First-principles data

Ge3Se2Te (space group P2_1/m, No. 11) by PBEsol (remark: doubtful: the cell's symmetry or starting geometry may have kept it from a lower structure) → energy of formation -0.2 eV/atom
InGa4As5 (space group I-4m2) by PET-OMat-S+D3(BJ) (machine-learned potential) → energy of formation -0.3 eV/atom
Al3Pt (space group P-3m1, No. 164) by PET-OMat-S (machine-learned potential) → energy of formation -0.4 eV/atom
Heusler SnCo2Fe (space group Fm-3m, No. 225) by r²SCAN+rVV10 → energy of formation -0.1 eV/atom
Pd3AgTa2 (space group Pm, No. 6) by SevenNet-0 (machine-learned potential) → energy of formation -0.2 eV/atom
LiZr5 (space group P4/mmm, No. 123) by HSE06 (remark: doubtful: it includes the strain energy of another functional's geometry) → energy of formation 0.1 eV/atom
AlAu3 (space group P-6m2, No. 187) by HSE06 → energy of formation -0.2 eV/atom
Ag5Pt3 (space group R-3m, No. 166) by PBEsol → energy of formation 0.0 eV/atom
Al3Ga2InAs6 (space group P3m1, No. 156) by PET-OMat-S (machine-learned potential) → energy of formation -0.4 eV/atom
ullmannite-type IrSbSe (space group P2_13, No. 198) by r2SCAN → energy of formation -0.5 eV/atom
Ba4SbBiO (space group I4mm, No. 107) by r2SCAN → energy of formation -1.8 eV/atom
Cu2Co2NiTa (space group Imm2, No. 44) by r²SCAN+rVV10 → energy of formation 0.1 eV/atom
InAgGe2O6 (space group R3, No. 146) by SevenNet-0 (machine-learned potential) → energy of formation -1.2 eV/atom
ordered MoSn1.5Si0.5 (space group Fmm2, No. 42) by PET-OMat-S (machine-learned potential) → energy of formation 0.1 eV/atom
Zr3S3Se2Te (space group Cm) by r²SCAN+D3(BJ) → energy of formation -1.6 eV/atom
ZnGdAsO (space group R-3m, No. 166) by r2SCAN (remark: doubtful: it includes the strain energy of another functional's geometry) → energy of formation -2.0 eV/atom